Simulation summary

formula & case & functional & remark & result \\
\hline
dimerized Si(100) (2×1) fully covered by NH$_{2}$/H pairs, one per dimer, with the NH$_{2}$ groups in line along one side of the row & Cl atom (in Cl2MoO; bonded to Mo; one of 2 alike) of reacted MoO2Cl2 (split into Cl2MoO (on N) and O (on Si)), 0.85 nm⁻² coverage & PBEsol ΔSCF on r2SCAN+rVV10 geometries & its lab check passed, but had no case like this; other products may be lower & Cl 2p3/2 core ionization energy (relative to the vacuum level of the surface with no adsorbate, calibrated using one experimental peak) 201.89 eV \\
amorphous SiO2 with 4.1 OH per nm² & Cl atom (in Cl2HOSi; bonded to Si; one of 2 alike) of the adsorbed product of the step O-SiCl3* + H2O → O-SiCl2(OH)* + HCl (earlier: SiCl4 binds at O-H and loses Cl as HCl), coverage 0.69 per nm² & r2SCAN ΔSCF on r2SCAN+rVV10 geometries & its lab check passed, but had no case like this; one small patch, and a learned potential made the glass; the surface is metastable, as it has a lower form; the product may have lower forms & Cl 2p3/2 core ionization energy (relative to the vacuum level of the surface with no adsorbate, calibrated using one experimental peak) 205.92 eV \\
amorphous Al2O3 with 7.2 F per nm² & Cl atom (bonded to H, and to Al of the surface; donating an H bond to F) of intact adsorbed HCl, coverage 0.90 per nm² & r2SCAN ΔSCF on r2SCAN+rVV10 geometries & its lab check passed, but had no case like this; one small patch, and a learned potential made the glass; the surface is metastable, as it has a lower form; a bond of the surface opens & Cl 2p3/2 core ionization energy (relative to the vacuum level of the surface with no adsorbate, calibrated using one experimental peak) 207.09 eV \\
Ru(0001) (clean surface) & Cl atom (bonded to Ti, and to Ru of the surface; one of 2 alike) of intact adsorbed TiCl4, 0.99 nm⁻² coverage & r2SCAN ΔSCF on r2SCAN+rVV10 geometries & its lab check passed, but had no case like this & Cl 2p3/2 BE (vs. E$_{F}$, one-point calibration to experiment) 198.49 eV \\